4-atom Ni cluster adsorbed on Si(111) whose top Si atoms each carry one CH₃, lowest-energy geometry found, no chemical reaction with the support by HSE06+D3(BJ)//r2SCAN+rVV10 (remark: the same calculation in r2SCAN+rVV10 missed its lab check; an atom lies within the surface; the lowest form lies wholly beneath the top layer; the flat form isn't level) → binding energy per atom relative to isolated adatoms (positive = bound) 0.26 eV, mean adsorption energy per atom relative to free atoms (positive = exothermic) 3.46 eV, dissociation energy into adsorbed 2-atom and 2-atom clusters 0.88 eV
Nb 6-atom cluster on α-cristobalite SiO₂(101) with 4.9 F per square nanometre, lowest-energy geometry found, no chemical reaction with the support by HSE06+D3(BJ)//r2SCAN+rVV10 (remark: the same calculation in r2SCAN+rVV10 missed its lab check; rests on an intact structure that is metastable against reacting with the surface) → binding energy per atom relative to isolated adatoms (positive = bound) 3.50 eV, mean adsorption energy per atom relative to free atoms (positive = exothermic) 3.95 eV, dissociation energy into adsorbed 4-atom and 2-atom clusters 5.41 eV